## α-GeTe (space group R3m), Pd on Ge's site
HSE06 results
remark: this charge state isn't settled
shortest Pd–Te bond length, q = -1: 2.74 Å
off-centre displacement of the Pd atom at charge -1: 0.10 Å
shortest Pd–Te bond length, q = -2: 2.78 Å
off-centre displacement of the Pd atom at charge -2: 0.13 Å

## Pd on Mo's site in free-standing monolayer 2H-MoTe2
HSE06 results
remark: such sites, shapes and spins missed their lab check
nearest-neighbor Pd–Te distance in charge state +2: 2.65 Å
Bader partial charge on the Pd atom, cell charge +2: -0.33 e
nearest-neighbor Pd–Te distance in charge state 0: 2.64 Å
Bader partial charge on the Pd atom, cell charge 0: -0.31 e
nearest-neighbor Pd–Te distance in charge state -1: 2.67 Å
Bader partial charge on the Pd atom, cell charge -1: -0.28 e